DFT results

- adsorbate-free Ru (0001) facet, C atom (bonded to 3 H and C; one of 3 alike) of intact adsorbed GaEt3, surface coverage 0.99 nm⁻²: PBEsol ΔSCF on r2SCAN+rVV10 geometries (remark: not checked against measurements; at best metastable, as a reacted form is lower) shift in carbon 1s binding energy from that of C bonded to 3 H and C in triethylgallium (TEG) vapor, once the pre-adsorption surface work function is added -0.80 eV
- adsorbate-free Rh (111) facet, C atom (in C2H5S; bonded to 2 H, C and S) of reacted EtSH (split into C2H5S (on Rh) and H (on Rh)), surface coverage 1.01 nm⁻²: r2SCAN ΔSCF on r2SCAN+rVV10 geometries (remark: not checked against measurements; other products may be lower) core-level C 1s binding-energy shift (relative to C bonded to 2 H, C and S in gaseous EtSH, after adding the adsorbate-free surface's work function) -1.50 eV, initial-state part of the C 1s shift (relative to C bonded to 2 H, C and S in gaseous EtSH, after adding the adsorbate-free surface's work function) 1.37 eV, final-state (screening) part of the C 1s shift (relative to C bonded to 2 H, C and S in gaseous EtSH, after adding the adsorbate-free surface's work function) -2.87 eV
- Mo(110) slab with a p(2×1) array of O adatoms in threefold-coordinated hollows (½ monolayer), C atom (in CH3O3S; bonded to 3 H and S) of reacted MeSO3H (split into CH3O3S (on Mo) and H (on O)), surface coverage 0.89 nm⁻²: PBEsol ΔSCF on r2SCAN+rVV10 geometries (remark: not checked against measurements; other products may be lower; the hole is probably overscreened in this small cell) core-level C 1s binding-energy shift (relative to C bonded to 3 H and S in gaseous MeSO3H, after adding the adsorbate-free surface's work function) -0.82 eV
- bare Co(0001), C atom (in C2H5; bonded to 2 H and C, and to 3 Co of the surface) of reacted GaEt3 (split into C4H10Ga (on Co) and C2H5 (on Co)), coverage 1.19 per nm²: r2SCAN ΔSCF on r2SCAN+rVV10 geometries (remark: not checked against measurements; other products may be lower) core-level C 1s binding-energy shift (relative to C bonded to 2 H, C and Ga in gaseous GaEt3, after adding the adsorbate-free surface's work function) -0.57 eV, initial-state part of the C 1s shift (relative to C bonded to 2 H, C and Ga in gaseous GaEt3, after adding the adsorbate-free surface's work function) 2.39 eV, final-state (screening) part of the C 1s shift (relative to C bonded to 2 H, C and Ga in gaseous GaEt3, after adding the adsorbate-free surface's work function) -2.96 eV
- (101) surface of α-cristobalite SiO₂ with a single-silanol density of 4.9 nm⁻², C atom (in a molecule with no bond to the surface; bonded to 3 H and Si; one of 3 alike) of intact adsorbed SiMe3(NEt2), surface coverage 0.61 nm⁻²: r2SCAN ΔSCF on r2SCAN+rVV10 geometries (remark: not checked against measurements) core-level C 1s binding-energy shift (relative to C bonded to 3 H and Si in gaseous SiMe3(NEt2)) -0.08 eV, initial-state part of the C 1s shift (relative to C bonded to 3 H and Si in gaseous SiMe3(NEt2)) 0.59 eV, final-state (screening) part of the C 1s shift (relative to C bonded to 3 H and Si in gaseous SiMe3(NEt2)) -0.67 eV
- clean Si(100)-p(2×2) surface with asymmetric dimers, C atom (in CH3; bonded to 3 H, and to Si of the surface) of reacted BMe3 (split into C2H6B (on Si) and CH3 (on Si)), surface coverage 0.85 nm⁻²: HSE06 ΔSCF on r2SCAN+rVV10 geometries (remark: not checked against measurements; other products may be lower) core-level C 1s binding-energy shift (relative to C bonded to 3 H and B in gaseous BMe3) -1.03 eV
- amorphous HfO₂ bearing 6.7 OH groups per square nanometer, C atom (bonded to 3 H and C) of intact adsorbed BuNH2, surface coverage 0.84 nm⁻²: HSE06 ΔSCF on r2SCAN+rVV10 geometries (remark: not checked against measurements; one small patch, and a learned potential made the glass) core-level C 1s binding-energy shift (relative to C bonded to 3 H and C in gaseous BuNH2) -0.69 eV
- Ir(111), with a quarter layer of O in fcc hollows (2×2), C atom (bonded to 2 F and C, and to O of the surface) of intact adsorbed hexafluorobutadiene, coverage 0.98 per nm²: r2SCAN ΔSCF on r2SCAN+rVV10 geometries (remark: not checked against measurements; at best metastable, as a reacted form is lower; a bond of the surface opens) C 1s CLS (reference: C bonded to 2 F and C in C₄F₆ gas, adsorbate-free surface WF added) -1.01 eV, initial-state contribution to the C 1s core-level shift relative to C bonded to 2 F and C in gas-phase C₄F₆ (work function of the adsorbate-free surface added) 1.00 eV, final-state contribution to the C 1s core-level shift relative to C bonded to 2 F and C in gas-phase C₄F₆ after adding the work function of the adsorbate-free surface -2.01 eV
- clean (110)-oriented RuAl surface, C atom (in C10H8Co; bonded to H, 2 C and Co; one of 8 alike) of reacted CoCp2 (split into C10H8Co (on Ru) and 2 × H (on Ru)), surface coverage 1.00 nm⁻²: RPBE ΔSCF on r2SCAN+rVV10 geometries (remark: not checked against measurements; other products may be lower) C 1s BE shift from C with 4 bonded H neighbors in CH₄ vapor (WF of the adsorbate-free surface added) -1.73 eV
- bare TiN(100), C atom (bonded to 2 H, N and C; one of 2 alike) of intact adsorbed trimethyl(pyrrolidino)silane, coverage 0.86 per nm²: PBEsol ΔSCF on r2SCAN+rVV10 geometries (remark: not checked against measurements; the hole is probably overscreened in this small cell) core-level C 1s binding-energy shift (relative to C bonded to 2 H, N and C in gaseous SiMe3(NC4H8), after adding the adsorbate-free surface's work function) -1.18 eV
- model 3 of a 4H-SiC slab with SiO₂-covered polar surfaces, C atom (bonded to 4 Si at 1.82 to 1.87 Å; 2.6 Å from the defect's centre; 1.5 Å into the 4H-SiC from the interface at the Si face (0001) of 4H-SiC) at a C dangling bond (backed by three Si, a C adatom on the hollow site) (charge 0; spin moment 1 μB; 0.4 Å into the amorphous SiO2 from the interface at the Si face (0001) of 4H-SiC) in a stack: r2SCAN ΔSCF on HSE06 geometries (remark: atoms' shifts narrowly missed their lab check; one small model of the interface; the mean of any spin-split line) ΔEB(C 1s) relative to the same atom in the defect-free system 0.05 eV
- amorphous Al₂O₃ bearing 7.2 OH groups per square nanometer, C atom (bonded to 3 H and N; one of 4 alike) of intact adsorbed SiMe2(NMe2)2, surface coverage 0.90 nm⁻²: r2SCAN ΔSCF on r2SCAN+rVV10 geometries (remark: not checked against measurements; one small patch, and a learned potential made the glass; the surface is metastable, as it has a lower form) ΔBE(C 1s) relative to C bonded to 3 H and 1 N in Me2Si(NMe2)2(g) 0.22 eV, initial-state contribution to ΔEB(C 1s), referenced to the C site with one N and 3 H neighbors in Si(CH3)2[N(CH3)2]2(g) 1.18 eV, C 1s core-level shift due to final-state relaxation (reference: carbon attached to 3 H and one N in an isolated SiMe2(NMe2)2 molecule) -0.96 eV